Computed values

HfGeSi2O8 (#71), neutral Si antisite on the Hf site (Si_Hf), cell size N_atoms = 48 | PBEsol | calculated widest gap near the Fermi level: 2.397 eV | calculated gap between filled and empty levels: 2.397 eV